First-principles data

Task: estimate the r2SCAN meta-GGA result for B2 iron monosilicide.
Answer: real part of the relative permittivity at 633 nm 14 and ε″(633 nm) 15

Task: estimate the r2SCAN meta-GGA result for RbSO3F [Pnma].
Answer: S quadrupolar coupling constant CQ (absolute value) 17.3 MHz, highest zero-field quadrupole resonance frequency of the S nuclei 8.67 MHz, Vzz at the F nucleus 22.7 ×10²¹ V/m² and asymmetry parameter of the electric field gradient at F 0.01

Task: estimate the r2SCAN meta-GGA result for BaMg4Ge2 [#136].
Answer: imaginary dielectric function ε2 (interband only) at 3 eV 15 and imaginary dielectric function ε2 (interband only) at 5 eV 5.2

Q: What does r2SCAN meta-GGA give for K2BaYF8 [#119]?
A: The average QTAIM charge of K is 0.90 e, the average QTAIM charge of Ba is 1.73 e, the average QTAIM charge of Y is 2.42 e and the average QTAIM charge of F is -0.74 e.

Q: What does r2SCAN meta-GGA give for YCoIrB2 [#119]?
A: The elastic stiffness constant C11 is 335 GPa, the elastic stiffness constant C12 is 119 GPa, the elastic stiffness constant C13 is 65.9 GPa, the elastic stiffness constant C33 is 187 GPa, the elastic stiffness constant C44 is 92.3 GPa and the elastic stiffness constant C66 is 168 GPa.

Q: What does r2SCAN+U give for CuFe(PO4)2 [#11]?
A: The minimum P–O interatomic distance is 1.50 Å, the minimum Cu–O interatomic distance is 1.80 Å and the minimum Fe–O interatomic distance is 1.93 Å.

Task: estimate the r2SCAN meta-GGA result for Sc6PS3 [#11].
Answer: formation enthalpy -1.59 eV per atom

Q: What does r2SCAN meta-GGA give for tinaksite (K2NaCa2TiSi7O19(OH))?
A: The elastic stiffness constant C45 is -2.3 GPa, the elastic stiffness constant C46 is 1.0 GPa and the elastic stiffness constant C56 is -6.3 GPa.

Q: What does r2SCAN meta-GGA give for Ca2LaBiO6 [P21/c]?
A: The elastic stiffness constant C46 is 0.8 GPa.

Q: What does r2SCAN+rVV10 give for CsCaPmCl6 [#163]?
A: The average volume per atom is 35.7 Å^3/atom.

Q: What does r2SCAN+rVV10 give for C15H17BrO3S [P-1]?
A: The carbon 2p occupation number per atom is 2.8, the centre of gravity of the occupied C 2p states with respect to the top of the valence band is -4.72 eV, the hydrogen 1s occupation number per atom is 0.7, the centre of gravity of the occupied H 1s states with respect to the top of the valence band is -5.05 eV, the oxygen 2p occupation number per atom is 4.6 and the centre of gravity of the occupied O 2p states with respect to the top of the valence band is -4.02 eV.

Q: What does r2SCAN + spin-orbit coupling give for TiV2Sb [#131]?
A: The V orbital moment for magnetization along the c axis is -0.015 μ_B and the orbital moment per V atom (M ∥ a) is -0.016 μ_B.

Task: estimate the r2SCAN+rVV10 result for Ba3PN [#194].
Answer: minimum Ba–N interatomic distance 2.63 Å and minimum Ba–P interatomic distance 3.59 Å

Q: What does r2SCAN+U give for Zn2Fe(PO4)2·4H2O [P21/c]?
A: The CBM effective mass is 0.49 m0.

Q: What does r2SCAN meta-GGA give for KCuZrSe3 [Cmcm]?
A: The hole effective mass along [100] is 0.21 m0, the mh* (∥ c) is 0.67 m0 and the effective mass of holes in the b direction is 9.7 m0.

Task: estimate the r2SCAN+U result for Cs2LiWF6 [Pmmn].
Answer: Vzz at the Cs nucleus 2.41 ×10²¹ V/m², asymmetry parameter of the electric field gradient at Cs 0.90, Cs quadrupolar coupling constant CQ (absolute value) 0.200 MHz, highest zero-field quadrupole resonance frequency of the Cs nuclei 0.039 MHz, Vzz at the Li nucleus 0.159 ×10²¹ V/m² and asymmetry parameter of the electric field gradient at Li 0.64

Task: estimate the r2SCAN+rVV10 result for C14H20ClIrN2S [#2].
Answer: carbon 2p occupation number per atom 2.8, centre of gravity of the occupied C 2p states with respect to the top of the valence band -5.52 eV, sulfur 3p occupation number per atom 4.3, centre of gravity of the occupied S 3p states with respect to the top of the valence band -2.78 eV, chlorine 3p occupation number per atom 5.5 and centre of gravity of the occupied Cl 3p states with respect to the top of the valence band -2.87 eV

Task: estimate the HSE06 hybrid DFT result for Li4MnSiO6 [#5].
Answer: largest absolute integrated magnetization in any Mn atomic sphere 2.63 μ_B

Q: What does r2SCAN meta-GGA give for Sc2Ti2Ge2C [#139]?
A: The formation enthalpy is -0.90 eV per atom.

Task: estimate the r2SCAN meta-GGA result for La2Ni3CuGa4 [#115].
Answer: orbital-resolved DOS at EF for La 5d (eV⁻¹ per La atom) 0.91, orbital-resolved DOS at EF for La 4f (eV⁻¹ per La atom) 0.090, orbital-resolved DOS at EF for Ni 3d (eV⁻¹ per Ni atom) 0.60, orbital-resolved DOS at EF for Cu 3d (eV⁻¹ per Cu atom) 0.15, orbital-resolved DOS at EF for Ga 4s (eV⁻¹ per Ga atom) 0.055 and orbital-resolved DOS at EF for Ga 4p (eV⁻¹ per Ga atom) 0.66

Task: estimate the r2SCAN+rVV10 result for Ag2TeSe2 [#12].
Answer: imaginary dielectric function ε2 (interband only) at 3 eV 10 and imaginary dielectric function ε2 (interband only) at 5 eV 6.7

Task: estimate the r2SCAN meta-GGA result for Ba2PdAu [P21/m].
Answer: DOS(EF) 0.61 per eV per atom

Task: estimate the r2SCAN+rVV10 result for In2Sn2S3 [#15].
Answer: ratio of absorption cross-section to particle volume for a small sphere suspended in water at wavelengths of 400 to 700 nm 10 μm²/μm³ and ratio of absorption cross-section to particle volume for a small sphere suspended in water at wavelengths of 700 to 1350 nm 2.5 μm²/μm³

Q: What does r2SCAN+rVV10 give for NaHg2TcO4 [I-4m2]?
A: The E_above_hull is 122 meV per atom, the energy of cohesion is 3.81 eV per atom, the density is 5.39 g/cc and the formation energy per atom including spin-orbit coupling is -1.201 eV per atom.

Task: estimate the r2SCAN+rVV10 shifted to the HSE06 gap result for C9H4Br3N [P21/c].
Answer: refractive index at 589 nm in a direction 19° from the a axis 1.71, real part of the refractive index for E ∥ b at 589 nm 2.08 and 589 nm refractive index for polarization 27° off the c-axis 2.35

Q: What does r2SCAN meta-GGA give for Mg3NiRu2Sn3 [#189]?
A: The ⟨ε2^inter⟩ (800–2500 nm) is 36.

Q: What does r2SCAN meta-GGA give for MgAgInSn [#8]?
A: The formation enthalpy is -0.04 eV per atom.

Q: What does r2SCAN meta-GGA give for Zr2Ni4ZnAl [#164]?
A: The bulk resistivity times mean free path along the axis where the product is largest is 11.8 ×10⁻¹⁶ Ω m².

Q: What does r2SCAN meta-GGA give for HfTiCu2Si4 [#99] (remark: metallic, and in good metals electrons carry most of the heat)?
A: The B/G ratio is 1.49, the longitudinal elastic wave velocity (vl) is 6.30 km s⁻¹, the shear-wave speed cs is 3.75 km s⁻¹, the average elastic wave velocity vm is 4.15 km s⁻¹, the T_Debye is 508 K and the theoretical minimum κL is 1.3 W/(m K).

Task: estimate the r2SCAN meta-GGA result for TiMnAl6 [#123].
Answer: real part of the relative permittivity at 633 nm 18 and ε″(633 nm) 31

Task: estimate the r2SCAN meta-GGA result for ScHf3Zn4 [#47].
Answer: Vzz at the Sc nucleus 1.70 ×10²¹ V/m², asymmetry parameter of the electric field gradient at Sc 0.41, Sc quadrupolar coupling constant CQ (absolute value) 9.03 MHz and highest zero-field quadrupole resonance frequency of the Sc nuclei 1.90 MHz

Task: estimate the r2SCAN+U result for Ti15VO24 [#1].
Answer: B/G ratio 2.61, longitudinal elastic wave velocity (vl) 8.12 km s⁻¹, shear-wave speed cs 4.09 km s⁻¹, average elastic wave velocity vm 4.59 km s⁻¹, T_Debye 619 K and theoretical minimum κL 1.9 W/(m K)